First-principles data

crystal & symmetry & theory & calculated minimum direct band gap [eV] & calculated band gap including spin-orbit coupling [eV] \\
\hline
CsScS2 & No. 194 & HSE06 & 3.58 & 2.65 \\